Simulation summary

r²SCAN on HSE06 geometries gives B incorporated on the Ga sublattice complexed with P incorporated on the N sublattice (B_Ga–P_N) in wurtzite GaN in P6₃mc, #186 (charge +1, spin 1/2, about Cs symmetry, nucleus: N with 1 B at 1.57 Å and 3 Ga at 2.02 to 2.05 Å, 2.83 Å from the atom with the most spin, mean of 2 alike) (remark: this charge is never the stable one) an e²Qq/h (¹⁴N) of -0.89 MHz and a net unpaired spin inside the atomic Voronoi polyhedron of 0.090 electrons.

r²SCAN on HSE06 geometries predicts that Zr on Al's site next to a vacancy of N in wurtzite AlN in P63mc (charge 0, spin 1, about Cs symmetry, nucleus: N with 4 Al at 1.90 to 1.94 Å and 1 Zr at 2.86 Å, 2.86 Å from the atom with the most spin) has an e²Qq/h (¹⁴N) of 0.68 MHz and a net unpaired spin inside the atomic Voronoi polyhedron of 0.057 electrons.

r²SCAN on HSE06 geometries predicts that Be incorporated on the B sublattice complexed with a N-on-B antisite defect (Be_B–N_B) in hexagonal BN (at the measured lattice, charge 0, spin 1/2, about Cs symmetry, nucleus: N with 1 N at 1.34 Å, 1 B at 1.45 Å and 1 Be at 1.59 Å, 1.34 Å from the atom with the most spin) has an e²Qq/h (¹⁴N) of 5.40 MHz and a net unpaired spin inside the atomic Voronoi polyhedron of 0.167 electrons.